First-principles data

PBE+D3(BJ) predicts that RbH2PO4 (I-42d) (remark: doubtful: it includes the strain energy of another functional's geometry) has a heat of formation of -1.90 eV/atom. In experiments on it, the formation enthalpy is -1562.9 kJ/mol (298 K).

PBEsol+D3(BJ) gives Hg2SeTe (R3m) (remark: doubtful: it includes the strain energy of another functional's geometry) a heat of formation of -0.06 eV/atom.

PBE predicts that SrZrFe4 (F-43m) (spins ferromagnetic) has a heat of formation of 0.25 eV/atom.

PBEsol gives Ti₂BiKO₆ (No. 123) (remark: doubtful: it includes the strain energy of another functional's geometry) a heat of formation of -2.46 eV/atom.

LDA gives In2Ga3P3As2 (Cm) (remark: doubtful: it includes the strain energy of another functional's geometry) a heat of formation of -0.27 eV/atom.

LDA gives AlB₃N₃Sb (No. 25) (remark: doubtful: it includes the strain energy of another functional's geometry) a heat of formation of -0.15 eV/atom.

SCAN gives NbZrPb₂O₆ (No. 107) (remark: doubtful: it includes the strain energy of another functional's geometry) a heat of formation of -2.42 eV/atom.

vdW-DF-C09 predicts that ordered W₀.₅Mo₀.₅SeTe (No. 187) has a heat of formation of -0.37 eV/atom.